DFT results

AgIn₂Sb in Cm
functional: PET-OMAD-S (machine-learned potential)
E_f: 0.07 eV atom⁻¹

Ca2PdH4 in I4/mmm
functional: DFT-PBEsol
E_f: -0.61 eV atom⁻¹

Mo₂N₃Zr in P-6m2
functional: WC
E_f: -1.02 eV atom⁻¹

NiPtRu₂ in Cmmm
functional: MACE-MPA-0 (machine-learned potential)
E_f: 0.14 eV atom⁻¹

BaBeHP in P3m1
functional: RPA@r²SCAN
E_f: -0.82 eV atom⁻¹

CN₂Nb₃ in Ima2
functional: DFT-HSE06
remark: doubtful: it includes the strain energy of another functional's geometry
E_f: -0.97 eV atom⁻¹

Al₂SeSn in I-42d
functional: DFT-r2SCAN
E_f: -0.30 eV atom⁻¹

Cu₃HfS₄ in P-43m
functional: MACE-MPA-0 (machine-learned potential)
E_f: -0.65 eV atom⁻¹

In2Ga2STe3 in P3m1
functional: r²SCAN+D3(BJ)
E_f: -0.49 eV atom⁻¹

GaO₄V in Cmcm
functional: DFT-PBEsol
E_f: -2.18 eV atom⁻¹

C₂TaV₂ in R-3m
functional: DFT-PBEsol
E_f: -0.58 eV atom⁻¹

Cu₂HfY₃ in P4/mmm
functional: DFT-HSE06
E_f: -0.08 eV atom⁻¹